Simulation summary

Formula; System; Method; Remark; Charge state stable throughout the bandgap of single-layer MoS2 [e]
near-interface O dangling bond back-bonded to two Al for amorphous Al2O3 on monolayer MoS2; distance from interface 2 into the amorphous Al2O3: 2.1 Å; TASK; "one site in one model; shallow levels aren't counted"; -1
an N vacancy near the interface of h-BN on monolayer MoS2; 1.8 Å into the h-BN from interface 1, at a site bonded to 3 B; HISS; "one site in one model; shallow levels aren't counted"; 1
near-interfacial H_i defect in the a-HfO2/single-layer MoS2 heterostructure; 0.3 Å into the monolayer MoS2 from interface 1, bonded to 1 O at charge +1, bonded to 1 Hf at charge -1; HISS; "one site in one model; shallow levels aren't counted"; 1